First-principles data

- tetragonal Fe₃In₂F₁₅ (iron indium fluoride) (space group P4/mmm): r2SCAN+U in-plane strain for the best match to the Fe(001) substrate without symmetry breaking 1.6 %